Calculated properties

Task: estimate the optB88-vdW//rev-vdW-DF2 result for CF2C(O)CC(CF)O adsorbed on Cu(111) (remark: the same calculation in rev-vdW-DF2 missed its lab check).
Answer: formation energy w.r.t. H₂O(g) + CH₄(g) + HF(g) + H₂(g) 11.42 eV

Task: estimate the ωB97M-V/SMD//B3LYP-D4 result for the aqueous cleavage of the Ge-O bond of GeF3-OGe(OH)3 (a cluster model of GeO2) by HF with H3O⁺ (3 further explicit waters, etchant at 1 mol/L, its parts already together, associative path) (remark: this method missed its lab check; in ωB97M-V/SMD it lies below a neighboring minimum, so is no barrier from that side).
Answer: free energy of the Ge–O bond-forming transition state TS1 relative to the isolated reactants at 25 °C 25.9 kJ/mol and Gibbs free energy change at 25 °C from the isolated reactants to the third transition state (transfer of hydrogen) -48.5 kJ/mol

Q: What does HSE06 on r2SCAN geometries give for amorphous TiSi₂O₆ with one added K atom (q = +1, cell-to-cell mean) (remark: not checked against measurements; a learned potential made the glass)?
A: The activation barrier for moving 10 Å from the ground-state site is 1.40 eV.

Task: estimate the HSE result for wurtzite Al0.83Sc0.17N with Y on 12.5% of the cation sites (stress-free, one quasi-random Al34Sc8Y6N48 cell, single domain) (remark: not checked against measurements).
Answer: elastic constant C11 294 GPa, elastic constant C12 146 GPa, elastic constant C13 127 GPa, elastic constant C33 228 GPa and elastic constant C44 98 GPa

Task: estimate the r2SCAN+rVV10 result for a free-standing HfO₂ slab (parent phase: non-polar orthorhombic Pbcn, orientation: (001), cation layers: 6) (Miller indices referred to a 4.9 × 5.7 × 5.2 Å cell, clean surface) (remark: not checked against measurements).
Answer: surface stress along the 4.90 Å cell edge (tensile positive) 1.12 N/m, surface stress τ transverse to the 4.90 Å unit-cell edge (τ > 0 tensile) -1.14 N/m and magnitude of the surface stress fxy (x along the 4.90 Å cell edge) 0.01 N/m

Task: estimate the HSE06-D3(BJ)//r2SCAN+rVV10 result for the reaction O-H* + (O)2WF4* → (O)3WF3* + HF (later ligand exchange; following O-H* + WF6 → O-WF5* + HF and then O-H* + O-WF5* → (O)2WF4* + HF; the grafted W is bonded to two O of the surface) on non-crystalline SiO₂ with 4.1 surface OH per nm² (cell cross-section 1.45 nm² parallel to the surface) (remark: r2SCAN+rVV10 missed its lab check on barriers; a higher saddle may lie on the way; may be largely strain; one patch of a glass that a learned potential made).
Answer: activation energy 2.14 eV and reverse activation energy from the adsorbed products 0.09 eV

Task: estimate the optB88-vdW//r2SCAN+rVV10 result for the reaction Hf(NMe2)4 → C8H23HfN4* + H* (by C-H scission, on the surface's metal atoms; Hf(NMe2)4 = tetrakis(dimethylamido)hafnium) at a full inhibitor layer of butanethiol (bound by BuSH → C4H9S* + ½ H2; 5.6 per nm²), less one molecule per cell, on bare TiN(100) slab (cell footprint 1.78 nm²) (remark: not checked against measurements; from a constrained structure, not a true saddle; the reference layer relaxed to a lower form).
Answer: ETS − E(separated reactants) 2.62 eV and shift of the transition-state energy by the inhibitor, inhibited less uninhibited surface, each at its best site 4.39 eV

Task: estimate the ωB97M-V//ωB97X-D3(BJ) result for the reaction SnH₂(PH₃)(g) + e⁻ → SnH₂(g) + PH₃⁺(g) + 2e⁻ (remark: not checked against measurements).
Answer: thermochemical onset at 0 K 10.40 eV

Task: estimate the HSE06 (relaxed in HSE06) result for missing oxygen atom in amorphous Ga-Zn oxide with an Ga-to-Zn atomic ratio of 1:1 (162-atom supercell, sample 1, EF at the CBM, referenced to ½O₂) (remark: a learned potential made the glass; not checked against measurements).
Answer: combined formation (lowest) and long-range migration energy, E_f + Eb, in the +2 charge state 4.87 eV

Q: What does DD-r2SCAN give for Hᵢ in 4H-SiC in P6₃mc (N↑ − N↓ equivalent to 1 μB at q = 0 and 0 μB at q = -1, higher-lying local minimum at q = -1) (remark: one charge is never the lowest (negative U); such values missed their lab check)?
A: The Eem for electron capture at q = 0 (vertical, if radiative) is 1.42 eV, the vertical optical ionization energy, electron to the conduction band, initial charge state -1 is 2.80 eV, the vertical emission energy for radiative hole capture at charge state -1 is 0.71 eV and the vertical hole photoionization energy of the defect in charge state 0 is 2.08 eV.

Q: What does scalar-relativistic LDA give for the tantalum–rhenium neutral-atom pair in isolation (zero of energy at infinitely separated atoms, lowest electronic state obtained) (remark: not checked against measurements)?
A: The interatomic potential at 0.45 Å is 7222.9 eV, the interatomic potential at 0.5 Å is 5072.5 eV, the interatomic potential at 0.6 Å is 2561.7 eV, the interatomic potential at 0.7 Å is 1375.0 eV, the interatomic potential at 0.8 Å is 771.8 eV and the interatomic potential at 0.9 Å is 443.2 eV.

Task: estimate the r2SCAN+rVV10 result for one H2 molecule in Ta₂O₅ with an amorphous structure (guest stationary in the most stable position of one cell, its centre 2.66 Å from the nearest atom of the empty glass, nearest guest–host pair H–O at 2.41 Å) (remark: a learned potential made the glass).
Answer: harmonic vibrational frequency of the guest's highest mode with the glass atoms frozen 4300 cm⁻¹, harmonic vibrational frequency of the guest's 2nd highest mode with the glass atoms frozen 490 cm⁻¹, 3rd highest harmonic frequency from the guest-only partial Hessian 370 cm⁻¹, 4th highest harmonic eigenfrequency of the guest with the glass immobilised 290 cm⁻¹, 5th highest harmonic eigenfrequency of the guest with the glass immobilised 260 cm⁻¹ and 6th highest harmonic eigenfrequency of the guest with the glass immobilised 210 cm⁻¹

Q: What does r2SCAN+rVV10 give for wurtzite AlN with Mg on 12.5% of the cation sites and Hf on 12.5% of the cation sites, with the dopants confined to every second basal plane (stress-free, Al36Mg6Hf6N48 cell)?
A: The density is 4.429 g/cm3, the effective polar phonon frequency perpendicular to c is 620 cm⁻¹ and the effective polar phonon frequency along c is 560 cm⁻¹.

Task: estimate the PBE0-D3(BJ)//ωB97X-D3(BJ) result for the gas-phase dissociative electron attachment e⁻ + RuO3 → RuO2 + O⁻ (remark: not checked against measurements).
Answer: thermochemical onset at 0 K 2.80 eV

Q: What does RPBE//rev-vdW-DF2 give for the reaction MoO₂Cl₂* + Al* → MoO₂Cl* + AlCl* on the Mo(110) surface (remark: this method puts whole depositions too far uphill)?
A: The reaction energy with each species adsorbed separately is -0.55 eV.

Q: What does r2SCAN with semicore states give for an O atom (bonded to 2 In and 2 Zn at 2.04 to 2.13 Å) (the lower in coupling of 2 such) in a-In-Zn-O (cation ratio In:Zn = 1:2) (no defects, quench #2) (remark: such values missed their lab check; a learned potential made the glass)?
A: The ¹⁷O NMR quadrupolar coupling parameter C_Q is 0.80 MHz.

Task: estimate the r2SCAN on r2SCAN+rVV10 geometries result for a Br atom (bonded to Hf, and to Ru of the surface) of intact adsorbed HfBr4 on O-precovered Ru(0001) (0.25 ML, hcp sites, 2×2) (0.99 nm⁻² coverage) (remark: partly dissociated, with a bond stretched by over 18%; a bond of the surface opens).
Answer: ground-state Bader charge of Br -0.50 e, Bader charge on Br in the core-hole state, including the charge of the hole 0.03 e and Bader electron gain ΔN of the adsorbate in response to core ionization (overestimates the transferred charge) 0.60

Task: estimate the r2SCAN with HSE06 band edges result for Naᵢ in ordered PbZr₀.₅Ti₀.₅O₃ in R3m (remark: a lower state may be missing; a further charge may be stable).
Answer: highest stable charge state 1 e and minimum stable charge q_min 0.00 e

Q: What does scalar-relativistic CCSD(T) give for the argon–bromine neutral-atom pair in isolation (lowest state identified, atoms colliding head-on, vs. initial relative kinetic energy) (remark: not checked against measurements)?
A: The r_min at 1 eV is 2.348 angstrom, the r_min at 3 eV is 2.048 angstrom, the r_min at 10 eV is 1.698 angstrom, the r_min at 30 eV is 1.364 angstrom, the r_min at 100 eV is 1.056 angstrom and the r_min at 300 eV is 0.780 angstrom.

Task: estimate the r²SCAN result for interstitial F solute at the symmetric tilt grain boundary of C11b WSi₂ with boundary plane (114) and tilt axis [11̄0] (1 solute atom per 0.82 nm²) (remark: not checked against measurements).
Answer: lowest segregation energy relative to an interstitial site in bulk WSi₂ (negative = favored) -3.63 eV

Task: estimate the harmonic transition-state theory on optB88-vdW//rev-vdW-DF2 result for the reaction TiI3* → TiI2* + I* on Si-terminated TiSi(210) (axes b < c < a) (remark: the same calculation in rev-vdW-DF2 missed its lab check on barriers).
Answer: log10(k1/s⁻¹), forward step, T = 200 °C 7.3, log10(k1/s⁻¹), forward step, T = 300 °C 8.3, log10(k1/s⁻¹), forward step, T = 400 °C 8.9 and log10 of the backward rate constant in site⁻¹ s⁻¹ at 300 °C and unit coverages 13.0

Q: What does r²SCAN give for B(Zr) in ordered Hf₀.₅Zr₀.₅O₂ in P2₁ (atomically ordered alloy)?
A: The nearest-neighbour distance dNN of B (neighbour: O), charge +3 is 1.46 angstrom, the boron displacement from the lattice site in the +3 charge state is 0.88 angstrom, the nearest-neighbour distance dNN of B (neighbour: O), charge 0 is 1.37 angstrom, the boron displacement from the lattice site in the 0 charge state is 1.25 angstrom, the nearest-neighbour distance dNN of B (neighbour: O), charge -1 is 1.37 angstrom and the boron displacement from the lattice site in the -1 charge state is 1.25 angstrom.

Task: estimate the r2SCAN with a full core hole result for an O atom (neighbours Zn at 1.97 Å (which has 4 O), In at 2.07 Å (6 O), In at 2.14 Å (5 O)) in amorphous InGaZnO4 of low density (5.24 g/cm³) (defect-free, quenched sample 3, 1 eV broadening, energy scale calibrated to ZnO's measured peak) (remark: such values missed their lab check; a learned potential made the glass).
Answer: energy of the 5th of 5 peaks in the oxygen K-edge X-ray absorption spectrum 547.3 eV

Q: What does DFT-LDA give for perovskite-type PbTiO₃ (film orientation: (001), biaxial strain: -3%, space group: P4mm, axes: pseudocubic with a ≤ b, single domain, fixed strain, 0 K) (remark: the same calculation in r2SCAN+rVV10 missed its lab check; functionals give different forms of the perovskite cell; the cell is polar, so this may be a frozen ferroelectric's response)?
A: The mean static relative permittivity is 61.7, the zero-frequency dielectric constant for E ⊥ film plane is 24.7, the static κ along the a axis is 80.3, the total (electronic + ionic) dielectric constant along b is 80.3 and the zero-frequency relative permittivity for E ∥ c is 24.7.

Task: estimate the r2SCAN on HSE06 geometries result for Mg(Ga) in beta-Ga₂O₃ (charge +1, spin 1, on the Ga site with 6 O at a mean 2.00 Å, about C1 symmetry, nucleus: Ga with 4 O at 1.81 to 1.92 Å, 1.92 Å from the atom with the most spin) (remark: the isotropic part lacks core polarization; in a test radical the isotropic part was over 25% off the all-electron value).
Answer: Fermi contact term for ⁶⁹Ga -41.6 MHz and Ga-69 dipolar hyperfine constant A_dip (A∥ = A_iso + 2A_dip) 0.86 MHz

Q: What does r²SCAN give for Zr on Ga's site next to a vacancy of Ga in wurtzite GaN in P63mc (in the lowest form on its migration path) (remark: a rival form or path lies close; not checked against measurements)?
A: The relaxation volume of the defect with charge -2, electron chemical potential at the VBM is 7.6 Å³ and the Ω_rel for q = -2 with EF at the conduction-band minimum is -3.8 Å³.

Q: What does PBE0-D3(BJ)//ωB97X-D3(BJ) give for gaseous Fe(CO)3(NMe3) (name: tricarbonyl(trimethylamine)iron) (remark: not checked against measurements)?
A: The VIE is 6.84 eV, the EA_v is 0.20 eV, the adiabatic electron affinity Eea is 0.71 eV and the vertical electron detachment energy of the anion is 1.21 eV.

Task: estimate the scalar-relativistic r2SCAN result for the titanium–arsenic neutral-atom pair in isolation (lowest-energy state found, μ > 0 for As(δ+) polarity).
Answer: dipole moment at R = 1.2 Å -1.80 D, dipole moment at R = 1.3 Å 0.35 D, dipole moment at R = 1.4 Å -0.65 D, dipole moment at R = 1.5 Å -1.46 D, dipole moment at R = 1.6 Å -2.08 D and dipole moment at R = 1.8 Å -3.90 D

Q: What does ωB97X-D3(BJ) give for gaseous SiFCl2I⁺ (doublet, cation of: dichlorofluoroiodosilane)?
A: The silicon–fluorine distance is 1.559 angstrom, the shortest Si–Cl bond length (central atom to ligand) is 1.968 angstrom, the longest Si(center)–Cl(ligand) distance is 1.979 angstrom, the silicon–iodine distance is 2.545 angstrom, the bond angle ∠(Cl–Si–Cl) is 118 degrees and the ∠Cl–Si–F is 114 degrees.

Q: What does r2SCAN-D4//ωB97X-D3(BJ) give for H⁻ production by DEA to gas-phase GeHI₂ with GeI₂ as the neutral fragment (remark: not checked against measurements)?
A: The thermochemical onset at 0 K is 0.91 eV.

Q: What does PBE0-D3(BJ)/SMD//B3LYP-D4 give for the aqueous cleavage of the Si-O bond of Si(OSiH3)2(CH3)-OSiH3 (a cluster model of a low-k organosilicate) by water (helped by NH4⁺) (3 additional explicit H₂O, etchant at 1 mol L⁻¹, associative reaction path) (remark: this method missed its lab check)?
A: The ΔG of the reactant complex vs. separated reactants (25 °C) is 29.9 kJ/mol, the Gibbs free energy of the first transition state (Si-O bond formation and 2 H transfers) relative to the separated reactants at 25 °C is 113.3 kJ/mol, the Gibbs free energy of the intermediate (adduct) relative to the separated reactants at 25 °C is 102.4 kJ/mol and the free energy of the product complex with respect to the isolated reactants at 25 °C is 35.0 kJ/mol.

Q: What does r2SCAN+rVV10 give for the band of the antisymmetric Ge-H stretch of GeH3 bonded to Ge (4 modes per cell) at the reacting site after the step Ge2H6(g) → GeH3* + GeH3* (at neighbouring atoms of two dimers in one row (bare Ge and bare Ge)) on H/Si(001)-(2×1) (fully covered apart from the reacting sites) (cell covering 2.4 square nanometres) (remark: not checked against measurements; this method's intensities are noisy on Si and Ge, and weak ones by twofold or more; the product may have lower forms)?
A: The IR intensity per cell from the dynamic dipole normal to the surface is 28 km/mol.